| Compound | Symmetry | System | Theory | Remark | Result |
|---|---|---|---|---|---|
| In3Se2S | - | sheet | DFT-PBE | doubtful | electron affinity 4.52 eV |
| ScGaN<sub>2</sub> | R3m, No. 160 | - | DFT-PBE | without LO-TO splitting | highest zone-center phonon 619 cm-1 |